Simulation summary

formula, space group, theory, remark, result
MgMnN2, I-42d, DFT (r2SCAN), -, maximum magnetic moment on an individual atom 2.36 Bohr magnetons; net magnetization 0.00 T; magnitude of the spin polarisation of the Fermi-level density of states 0.00 %; energy of the lowest non-ferromagnetic order relative to the ferromagnetic state -11 meV per magnetic atom
Cr4Sb2O9, C2/c, r2SCAN+U, -, maximum magnetic moment on an individual atom 2.41 Bohr magnetons; net magnetization 0.00 T; energy of the lowest non-ferromagnetic order relative to the ferromagnetic state -51 meV per magnetic atom
BaLaZr₃Os₂SnS, I4/mmm, DFT (r2SCAN), the magnetic order is undecided, maximum magnetic moment on an individual atom 0.25 Bohr magnetons; net magnetization 0.00 T; magnitude of the spin polarisation of the Fermi-level density of states 0.00 %; energy of the lowest non-ferromagnetic order relative to the ferromagnetic state -4 meV per magnetic atom
ScBr₂, P6₃/mmc, r2SCAN+D4, the magnetic order is undecided, maximum magnetic moment on an individual atom 0.55 Bohr magnetons; net magnetization 0.00 T; energy of the lowest non-ferromagnetic order relative to the ferromagnetic state -1 meV per magnetic atom
HfTi2Au6, Immm, DFT (r2SCAN), -, maximum magnetic moment on an individual atom 0.74 Bohr magnetons; net magnetization 0.00 T; magnitude of the spin polarisation of the Fermi-level density of states 0.00 %; energy of the lowest non-ferromagnetic order relative to the ferromagnetic state -19 meV per magnetic atom
Ti₂Si, Pnma, DFT (r2SCAN), the magnetic order is undecided, maximum magnetic moment on an individual atom 0.60 Bohr magnetons; net magnetization 0.00 T; magnitude of the spin polarisation of the Fermi-level density of states 0.00 %; energy of the lowest non-ferromagnetic order relative to the ferromagnetic state -1 meV per magnetic atom
AgMgGe22O46, P-1, r2SCANh, the magnetic order is undecided, maximum magnetic moment on an individual atom 0.49 Bohr magnetons; net magnetization 0.02 T
Gd₃BiO₆, R3̄m, DFT (r2SCAN), -, maximum magnetic moment on an individual atom 6.83 Bohr magnetons; net magnetization 0.00 T; energy of the lowest non-ferromagnetic order relative to the ferromagnetic state -5 meV per magnetic atom
SrPb₂Ir₃O₁₁, Pn3̄, DFT (r2SCAN), the magnetic order is undecided, maximum magnetic moment on an individual atom 0.30 Bohr magnetons; net magnetization 0.01 T; magnitude of the spin polarisation of the Fermi-level density of states 29 %; energy of the lowest non-ferromagnetic order relative to the ferromagnetic state -3 meV per magnetic atom
FeSbO₃, P2₁/c, r2SCAN+U, -, maximum magnetic moment on an individual atom 3.90 Bohr magnetons; net magnetization 0.00 T; energy of the lowest non-ferromagnetic order relative to the ferromagnetic state -138.3 meV per magnetic atom
Ca₃Mo₂Si₃O₁₂, Ia3̄d, r2SCAN+U, -, maximum magnetic moment on an individual atom 1.77 Bohr magnetons; net magnetization 0.00 T; energy of the lowest non-ferromagnetic order relative to the ferromagnetic state -4 meV per magnetic atom
Cs₄RbTh₁₀Ga₂₄, Pmma, r2SCAN+rVV10, the magnetic order is undecided, maximum magnetic moment on an individual atom 0.07 Bohr magnetons; net magnetization 0.00 T; magnitude of the spin polarisation of the Fermi-level density of states 6 %
Mn6Sn2B, Fm-3m, DFT (r2SCAN), -, maximum magnetic moment on an individual atom 3.27 Bohr magnetons; net magnetization 0.00 T; magnitude of the spin polarisation of the Fermi-level density of states 0.00 %; energy of the lowest non-ferromagnetic order relative to the ferromagnetic state -20 meV per magnetic atom
wurtzite MnSe, -, r2SCAN+rVV10, -, maximum magnetic moment on an individual atom 4.24 Bohr magnetons; net magnetization 0.00 T; energy of the lowest non-ferromagnetic order relative to the ferromagnetic state -133 meV per magnetic atom
KLiCo₂Ga₅, I4/mcm, DFT-PBEsol, the magnetic order is undecided, maximum magnetic moment on an individual atom 0.36 Bohr magnetons; net magnetization 0.05 T; magnitude of the spin polarisation of the Fermi-level density of states 3 %; energy of the lowest non-ferromagnetic order relative to the ferromagnetic state 0.0 meV per magnetic atom
MnCdZn₁₄Ge₁₆As₂₄P₈, P1, DFT (r2SCAN), -, maximum magnetic moment on an individual atom 4.03 Bohr magnetons; net magnetization 0.00 T; energy of the lowest non-ferromagnetic order relative to the ferromagnetic state -3 meV per magnetic atom
La₅Ni₂PtGa₂Si₃BrF, R3m, r2SCAN+rVV10, the magnetic order is undecided, maximum magnetic moment on an individual atom 0.13 Bohr magnetons; net magnetization 0.01 T; magnitude of the spin polarisation of the Fermi-level density of states 22 %; energy of the lowest non-ferromagnetic order relative to the ferromagnetic state 3.5 meV per magnetic atom
Zr3V3N, Fd-3m, DFT (r2SCAN), -, maximum magnetic moment on an individual atom 1.74 Bohr magnetons; net magnetization 0.01 T; magnitude of the spin polarisation of the Fermi-level density of states 35 %
MnCoOsAl, F-43m, DFT (r2SCAN), -, maximum magnetic moment on an individual atom 3.10 Bohr magnetons; net magnetization 0.00 T; magnitude of the spin polarisation of the Fermi-level density of states 0.00 %; energy of the lowest non-ferromagnetic order relative to the ferromagnetic state -117 meV per magnetic atom
Mg2VO3, P-3m1, r2SCAN+U, -, maximum magnetic moment on an individual atom 2.18 Bohr magnetons; net magnetization 0.00 T; energy of the lowest non-ferromagnetic order relative to the ferromagnetic state -272 meV per magnetic atom
Cu5GaRuV6O23, P21, r2SCAN+U+rVV10, -, maximum magnetic moment on an individual atom 0.98 Bohr magnetons; net magnetization 0.00 T; energy of the lowest non-ferromagnetic order relative to the ferromagnetic state -3 meV per magnetic atom
Fe₆RhPd₃, C2/m, DFT (r2SCAN), -, maximum magnetic moment on an individual atom 3.23 Bohr magnetons; net magnetization 1.75 T; magnitude of the spin polarisation of the Fermi-level density of states 48 %; energy of the lowest non-ferromagnetic order relative to the ferromagnetic state 41 meV per magnetic atom
CaRuAl, Imma, DFT (r2SCAN), -, maximum magnetic moment on an individual atom 0.79 Bohr magnetons; net magnetization 0.16 T; magnitude of the spin polarisation of the Fermi-level density of states 5 %; energy of the lowest non-ferromagnetic order relative to the ferromagnetic state 17 meV per magnetic atom
CmTi₂O₆, C2/m, DFT (r2SCAN), -, maximum magnetic moment on an individual atom 5.69 Bohr magnetons; net magnetization 0.63 T